Calculated properties

crystal  system  theory  remark  reacting Si–C bond distance at the saddle point [Å]  reacting Ru–O bond distance at the saddle point [Å]  reacting Si–O bond distance at the saddle point [Å]  transition-state Ru···C separation, minimum of 5 reacting pairs [Å]  largest of 5 reacting Ru–C interatomic distances at the saddle point [Å]
non-crystalline SiO₂ with 4.1 surface OH groups per square nanometer  reaction O-[C3H9Si]* + RuCp2 → O-Ru(C5H5)* + [C3H9Si]C5H5 (RuCp2 = bis(cyclopentadienyl)ruthenium) at a full inhibitor layer of (dimethylamino)trimethylsilane (bound by SiMe3(NMe2) + H* → SiC3H9* + C2H7N; 2.8 per nm²), simulation cell cross-section 1.45 nm²  r2SCAN+rVV10  one patch of a glass that a learned potential made; the slab has a lower form  2.37  2.28  1.92  2.29  3.56
hydroxylated monoclinic ZrO2(-111), with 4.5 bridging OH per nm²  reaction O-[C5H13O2Si]* + Ru(EtCp)2 → O-Ru(EtCp)* + [C5H13O2Si]EtCp* (Ru(EtCp)2 = bis(ethylcyclopentadienyl)ruthenium) at a full inhibitor layer of trimethoxy(propyl)silane (bound by Si(nPr)(OMe)3 + H* → SiC5H13O2* + CH4O; 2.3 per nm²), less one molecule per cell,, 1.33 nm² cell  r2SCAN+rVV10  -  2.06  2.07  2.34  2.26  3.84